Calculated properties

Q: What does r²SCAN+rVV10 give for a short-circuited TiN(111)/Hf0.5Zr0.5O2(001)/TiN(111) capacitor with a polar Pca2_1 film and N-terminated electrodes (4 cation planes thick, ordered alloy, rock-salt TiN strained to fit the film, abrupt single-domain model, polarization counted from cubic fluorite, polarity named as it started, at the interface that the polarization points toward) (remark: not checked against measurements; the film didn't stay uniform, so its phase and any polarization are only the starting ones; an electrode reconstructed; the film reconstructed here)?
A: The N_contacts/A for O(film)–Ti(electrode) is 1.3 per nm², the d_min(O_film–Ti_electrode) is 2.05 angstrom, the average O–Ti contact length (O in the film, Ti in the electrode) is 2.05 angstrom, the N_contacts/A for Hf(film)–N(electrode) is 6.3 per nm², the d_min(Hf_film–N_electrode) is 2.23 angstrom and the average Hf–N contact length (Hf in the film, N in the electrode) is 2.52 angstrom.